triclinic Pt1 S4 Se2 Te2 Ti3 (No. 1) | PET-OMat-S+D3(BJ) (machine-learned potential) | arithmetic mean of the Voigt and Reuss shear moduli: 25.56 GPa | Hill-averaged Young's modulus: 63.27 GPa | VRH Poisson's ratio: 0.238
monoclinic Br2 Cd1 Cl1 Na1 (No. 11) | PBEsol | arithmetic mean of the Voigt and Reuss shear moduli: 6.54 GPa | Hill-averaged Young's modulus: 17.24 GPa | VRH Poisson's ratio: 0.318 | longitudinal wave velocity of the polycrystalline aggregate: 2.487 km s⁻¹ | polycrystalline shear wave velocity: 1.286 km s⁻¹